Crystal; Case; Functional; Remark; Isotropic ¹³C hyperfine coupling constant [MHz]; Dipolar ¹³C hyperfine coupling constant T (A∥ = a_iso + 2T) [MHz]
4H-SiC; Mg_Si–Mg_Si complex, 4H polytype, charge 0, spin 2, on the hexagonal site of Si and the quasi-cubic site of Si, about C1 symmetry, nucleus: C with 3 Si at 1.84 to 1.85 Å and 1 Mg at 2.11 Å, 3.25 Å from the atom with the most spin; r²SCAN on HSE06 geometries; "a state with opposed spins is lower; the ground state is unsure; in a test radical the isotropic part was over 25% off the all-electron value"; 11.3; 5.52